| crystal | system | method | remark | result |
|---|---|---|---|---|
| OH-terminated α-cristobalite SiO$_2$(101) with 4.9 single Si-OH groups per nm² | band of the bend of OH bonded to Hf and Si (one mode per cell) at the reacting site before the step O-HfBr3* + H → O-HfBr2* + HBr (earlier: HfBr4 binds at O-H and loses Br as HBr), cell covering 1.6 square nanometres | DFT (PBEsol) | not checked against measurements; rough, from few k-points | infrared intensity per cell, sum of the two in-plane polarizations 130 km/mol |
| β-Si$_3$N$_4$(0001) functionalized with NH$_2$ at 6.0/nm² and NH at 6.0/nm² | band of the antisymmetric Si-N stretch of NH bonded to two Si (one mode per cell) at the reacting site after the step N-H* + SiHCl3 → N-SiHCl2* + HCl, cell covering 1.5 square nanometres | DFT (PBEsol) | not checked against measurements; the product may have lower forms | I$_{IR}$ per cell (E ⊥ surface) 77 km/mol |